Computed values

* ferric oxide (C2/c), transition: Curie: HSE06 fit to orders Curie-Weiss temperature by the fit to orders in HSE06 -1235 K [lab value: Fe2O3 (α (haematite), R-3c): Curie-Weiss temperature = -3000 K (very approximate, Curie-Weiss law poorly obeyed)]